adlayer of atomic N on Al/Cu-terminated θ-CuAl<sub>2</sub>(101), slab area 1.41 × 10⁻¹⁴ cm² per cell / r²SCAN+rVV10//rev-vdW-DF2 (remark: not checked against measurements; the surface itself rearranges; may be far too high, as forms that rebuild the surface were set aside) / mean energy of formation per adsorbate from N<sub>2</sub>(g) at 10.7 per nm² -1.16 eV / mean energy of formation per adsorbate from N<sub>2</sub>(g) at 11.4 per nm² -1.11 eV / mean energy of formation per adsorbate from N<sub>2</sub>(g) at 12.1 per nm² -1.11 eV
F/D0_23-ZrAl<sub>3</sub>(110) (Al-terminated), with F as atoms, slab area 1.47 × 10⁻¹⁴ cm² per cell / optB88-vdW//rev-vdW-DF2 (remark: not checked against measurements; the surface itself rearranges; lies above a mixture of thinner and denser layers in rev-vdW-DF2) / mean energy of formation per adsorbate from F<sub>2</sub>(g) at 8.2 per nm² -4.46 eV / mean energy of formation per adsorbate from F<sub>2</sub>(g) at 10.2 per nm² -4.50 eV / mean energy of formation per adsorbate from F<sub>2</sub>(g) at 12.2 per nm² -4.56 eV
F/Ir(100) adlayer system with atomic F, slab area 1.19 × 10⁻¹⁴ cm² per cell / r²SCAN+rVV10//rev-vdW-DF2 / mean energy of formation per adsorbate from F<sub>2</sub>(g) at 0.8 per nm² -2.98 eV / mean energy of formation per adsorbate from F<sub>2</sub>(g) at 2.5 per nm² -3.05 eV / mean energy of formation per adsorbate from F<sub>2</sub>(g) at 5.0 per nm² -3.02 eV / mean energy of formation per adsorbate from F<sub>2</sub>(g) at 7.6 per nm² -2.94 eV / mean energy of formation per adsorbate from F<sub>2</sub>(g) at 10.1 per nm² -2.87 eV / mean energy of formation per adsorbate from F<sub>2</sub>(g) at 13.4 per nm² -2.72 eV
adlayer of iPr-amd on Al-terminated NiAl(100), 1.49 nm² cell, iPr-amd: N,N'-diisopropylacetamidinate / r²SCAN+rVV10//rev-vdW-DF2 (remark: not checked against measurements) / coverage-dependent average formation energy per adsorbate, θ = 0.7 nm⁻², relative to CH<sub>4</sub>, NH<sub>3</sub> and H<sub>2</sub> in the gas phase 4.70 eV / coverage-dependent average formation energy per adsorbate, θ = 1.3 nm⁻², relative to CH<sub>4</sub>, NH<sub>3</sub> and H<sub>2</sub> in the gas phase 4.72 eV / coverage-dependent average formation energy per adsorbate, θ = 2.0 nm⁻², relative to CH<sub>4</sub>, NH<sub>3</sub> and H<sub>2</sub> in the gas phase 5.05 eV
an adlayer of NiCp on Ni/Si-terminated NiSi(010) (axes b < a < c), 1.73 nm² cell / optB88-vdW//rev-vdW-DF2 (remark: not checked against measurements; the surface itself rearranges; a forced packing, past saturation) / adlayer formation energy per adsorbate at 4.0/nm², with bulk Ni, gaseous CH<sub>4</sub> and gaseous H<sub>2</sub> as reference states 4.92 eV
rhodium (100) surface with adsorbed CN, slab area 1.16 × 10⁻¹⁴ cm² per cell / rev-vdW-DF2 / coverage-dependent average formation energy per adsorbate, θ = 0.9 nm⁻², relative to CH<sub>4</sub>, NH<sub>3</sub> and H<sub>2</sub> in the gas phase 1.44 eV / coverage-dependent average formation energy per adsorbate, θ = 3.4 nm⁻², relative to CH<sub>4</sub>, NH<sub>3</sub> and H<sub>2</sub> in the gas phase 1.50 eV / coverage-dependent average formation energy per adsorbate, θ = 5.2 nm⁻², relative to CH<sub>4</sub>, NH<sub>3</sub> and H<sub>2</sub> in the gas phase 1.59 eV / coverage-dependent average formation energy per adsorbate, θ = 6.9 nm⁻², relative to CH<sub>4</sub>, NH<sub>3</sub> and H<sub>2</sub> in the gas phase 1.70 eV / coverage-dependent average formation energy per adsorbate, θ = 8.6 nm⁻², relative to CH<sub>4</sub>, NH<sub>3</sub> and H<sub>2</sub> in the gas phase 2.16 eV / coverage-dependent average formation energy per adsorbate, θ = 10.3 nm⁻², relative to CH<sub>4</sub>, NH<sub>3</sub> and H<sub>2</sub> in the gas phase 2.44 eV
adlayer of NiCp on Al-terminated Ni2Al3(10-11), slab area 1.21 × 10⁻¹⁴ cm² per cell / r²SCAN+rVV10//rev-vdW-DF2 (remark: not checked against measurements; a forced packing, past saturation) / adlayer formation energy per adsorbate at 5.0/nm², with bulk Ni, gaseous CH<sub>4</sub> and gaseous H<sub>2</sub> as reference states 5.88 eV
C<sub>2</sub>H<sub>5</sub> on RuAl(110) with mixed Al/Ru termination, slab area 1.01 × 10⁻¹⁴ cm² per cell / RPBE//rev-vdW-DF2 (remark: not checked against measurements; a forced packing, past saturation) / E<sub>f</sub> per adsorbate at 9.9 nm⁻² (average, referenced to CH<sub>4</sub>(g) and H<sub>2</sub>(g)) 3.12 eV
an adlayer of atomic H on Al/Cu-terminated η2-CuAl(001) (axes b < c < a), 1.23 nm² cell / r²SCAN+rVV10//rev-vdW-DF2 (remark: not checked against measurements; the surface itself rearranges) / mean energy of formation per adsorbate from H<sub>2</sub>(g) at 12.2 per nm² -0.03 eV / mean energy of formation per adsorbate from H<sub>2</sub>(g) at 14.6 per nm² -0.04 eV / mean energy of formation per adsorbate from H<sub>2</sub>(g) at 16.2 per nm² -0.03 eV / mean energy of formation per adsorbate from H<sub>2</sub>(g) at 20.3 per nm² 0.02 eV